the wet-etch step in which HF and H3O⁺ in water jointly break the Ga-O bond of the Ga2O3 cluster model GaCl2(H2O)-OGa(OH)2(H2O) (pathway with the new ligand coordinating to the metal first, 3 additional explicit waters, preformed etchant complex at 1 mol/L) was studied in ωB97M-V/C-PCM//B3LYP-D4 (remark: this method missed its lab check; the change with temperature is unreliable; rough, as its top isn't a saddle; the metal has fewer neighbors than in many solids, so may react far more easily than its film; the metal may hold too few waters; ωB97M-V's barriers on metals are below measured ones; forms with a further bridge, which can be much lower, were left out), where its log10 of the Eyring rate per bond in s⁻¹ (80 °C, 1 mol/L of preassociated etchant) equals 8.8.
Within DD-PBE0, an interstitial O2 molecule in amorphous Ga-Zn oxide (Ga:Zn = 5:1) (remark: a learned potential made the glass; not checked against measurements, and a related check on crystals missed) is found to have a standard deviation over sites beside voids of the effective correlation energy U of 0.28 eV.